Simulation summary

1. trigonal PdPtTe2 [P-3m1]: GGA-PBE mean density of states in a window of roughly ±0.2 eV centred on E_F 0.533 states/eV per atom